When Ta7W in R-3m is calculated with SevenNet-l3i5 (machine-learned potential), the frequency of the lowest Γ-point optical mode (negative values denote imaginary frequencies) is 62.31 cm^-1. When Ba2SrS3 in P-3m1 is calculated with DFT-PBEsol, the frequency of the lowest Γ-point optical mode (negative values denote imaginary frequencies) is 67.97 cm^-1, the ε_∞ (isotropic average) is 4.987, the long-wavelength index of refraction (isotropic average) is 2.233 and the Δn (n_e − n_o) is 0.004. We ran DFT-PBEsol on IrTiO3 in R-3m, rhombohedral and found that its frequency of the lowest Γ-point optical mode (negative values denote imaginary frequencies) is -512.7 cm^-1. We ran DFT-PBEsol on AlCuCo2 in P4/mmm, tetragonal and found that its frequency of the lowest Γ-point optical mode (negative values denote imaginary frequencies) is 152.3 cm^-1. We ran DFT-PBEsol on Hf8Ru3Au in P4/mmm and found that its frequency of the lowest Γ-point optical mode (negative values denote imaginary frequencies) is 35.25 cm^-1. When Hg2Os2LaC in P4/mmm, tetragonal is calculated with DFT (LDA), the frequency of the lowest Γ-point optical mode (negative values denote imaginary frequencies) is 49.15 cm^-1. When Nb2V2Si3 in C2/m is calculated with DFT-HSE06, the frequency of the lowest Γ-point optical mode (negative values denote imaginary frequencies) is 131.7 cm^-1. We ran MACE-MPA-0 (machine-learned potential) on AuNb in P4/mmm, tetragonal and found that its frequency of the lowest Γ-point optical mode (negative values denote imaginary frequencies) is 105.6 cm^-1. When ZrPdAuTl in F-43m is calculated with DFT-PBEsol, the frequency of the lowest Γ-point optical mode (negative values denote imaginary frequencies) is 87.42 cm^-1. When MnPtCoAl in F-43m is calculated with SevenNet-0 (machine-learned potential), the frequency of the lowest Γ-point optical mode (negative values denote imaginary frequencies) is 93.18 cm^-1. When GaZnCr4 in P4/nmm, tetragonal is calculated with PET-OMat-S (machine-learned potential) (remark: not the ground state), the frequency of the lowest Γ-point optical mode (negative values denote imaginary frequencies) is 57.12 cm^-1. When BiIn2S in P4/mmm, tetragonal is calculated with DFT-PBEsol, the frequency of the lowest Γ-point optical mode (negative values denote imaginary frequencies) is -78.65 cm^-1. When V2Bi3ScO9 in C2/m, monoclinic is calculated with MACE-MPA-0 (machine-learned potential), the frequency of the lowest Γ-point optical mode (negative values denote imaginary frequencies) is -166.6 cm^-1. When In2MgSe2Te2 in C2, monoclinic is calculated with DFT-PBEsol, the frequency of the lowest Γ-point optical mode (negative values denote imaginary frequencies) is 50.52 cm^-1. We ran PBEsol+D3 on carbon dioxide (CO2) in P42/mnm, tetragonal (pressurized to 2 GPa) and found that its frequency of the lowest Γ-point optical mode (negative values denote imaginary frequencies) is 125.5 cm^-1. We ran DFT-PBEsol on ZrScNO2 in Imma, orthorhombic and found that its frequency of the lowest Γ-point optical mode (negative values denote imaginary frequencies) is -201.2 cm^-1, its strong-absorption onset (α = 10 μm⁻¹) is 2.312 eV, its reflectance at 589 nm is 28.33 %, its refractive index at a wavelength of 589 nm is 3.255, its imaginary part of the refractive index at 589 nm is 0.249 and its refractive index at a wavelength of 193 nm is 2.122. We ran MACE-MPA-0 (machine-learned potential) on hcp Ni in P63/mmc (-3% biaxial strain in the (10-10) plane, other dimensions held) and found that its frequency of the lowest Γ-point optical mode (negative values denote imaginary frequencies) is 150.2 cm^-1. When C4H12Br4FeN in F-43m is calculated with rVV10, the frequency of the lowest Γ-point optical mode (negative values denote imaginary frequencies) is 39.29 cm^-1. When Pd3CoTa8 in P4/mmm, tetragonal is calculated with MACE-MPA-0 (machine-learned potential), the frequency of the lowest Γ-point optical mode (negative values denote imaginary frequencies) is 23.83 cm^-1. When Co8Rh3 in C2/m is calculated with SevenNet-0 (machine-learned potential), the frequency of the lowest Γ-point optical mode (negative values denote imaginary frequencies) is 74.46 cm^-1. When BiGaS4 in Cmmm, orthorhombic is calculated with MACE-MPA-0 (machine-learned potential), the frequency of the lowest Γ-point optical mode (negative values denote imaginary frequencies) is -59.17 cm^-1. When BaSrCo4O8 in P-31m is calculated with PET-OMat-S (machine-learned potential) (remark: not the ground state), the frequency of the lowest Γ-point optical mode (negative values denote imaginary frequencies) is -44.38 cm^-1. When AlRb3F6 in I4/m, tetragonal is calculated with PET-MAD-S 1.6 (machine-learned potential), the frequency of the lowest Γ-point optical mode (negative values denote imaginary frequencies) is 41.44 cm^-1. We ran Stillinger-Weber (force field) on ordered Cd0.125Hg0.875S0.625Se0.375 in P3m1, trigonal and found that its frequency of the lowest Γ-point optical mode (negative values denote imaginary frequencies) is 19.54 cm^-1. We ran PET-OMat-S (machine-learned potential) on Pd2Ge3 in P63/mmc, hexagonal and found that its frequency of the lowest Γ-point optical mode (negative values denote imaginary frequencies) is 35.76 cm^-1. When La3CuHfS7 in P63 is calculated with DFT-r2SCAN (remark: doubtful: it relaxed to a cell whose proportions differ from the given one's by over 8%), the frequency of the lowest Γ-point optical mode (negative values denote imaginary frequencies) is 36.85 cm^-1, the ε_∞ (isotropic average) is 6.561, the long-wavelength index of refraction (isotropic average) is 2.562 and the Δn (n_e − n_o) is -0.128. When Mn4WHf in P-3m1, trigonal is calculated with MACE-MPA-0 (machine-learned potential), the frequency of the lowest Γ-point optical mode (negative values denote imaginary frequencies) is 66.25 cm^-1. When Bi3Sc4S in Cmmm, orthorhombic is calculated with SevenNet-l3i5 (machine-learned potential), the frequency of the lowest Γ-point optical mode (negative values denote imaginary frequencies) is 36.93 cm^-1. We ran DFT-r2SCAN on L12 Pd3Ti (ε_biax = +2.4% in the (111) plane, all other strains zero) and found that its frequency of the lowest Γ-point optical mode (negative values denote imaginary frequencies) is 104.9 cm^-1. When Cu6Ni5Mn in Immm, orthorhombic is calculated with SevenNet-0 (machine-learned potential), the frequency of the lowest Γ-point optical mode (negative values denote imaginary frequencies) is 88.51 cm^-1. When Al5FePdSr in Imm2, orthorhombic is calculated with PET-OMat-S (machine-learned potential), the frequency of the lowest Γ-point optical mode (negative values denote imaginary frequencies) is 68.55 cm^-1. When C10H12N2O8S2 in P-1, triclinic is calculated with r²SCAN+D3(BJ), the frequency of the lowest Γ-point optical mode (negative values denote imaginary frequencies) is 56.30 cm^-1.